When thermal Rh ALD on Rh(111) (Rh(hfac)(CO)₂/purge/Zn(C₂H₅)₂/purge) (doses: 10 Pa for 2 s then 100 Pa for 10 s, with 5 s purges, hfac: hexafluoroacetylacetonate) is calculated with a mean-field microkinetic model on rev-vdW-DF2 (worse than guessing on published processes) (remark: this model missed its lab check; the model has no sink for the precursor's carbon, so any that stays limits growth; saturation is unsure, as dense layers rebuild the surface; self-limited growth, with solid C favoured), the net growth per cycle of rhodium at a deposition temperature of 400 °C is 0.38 atoms/nm².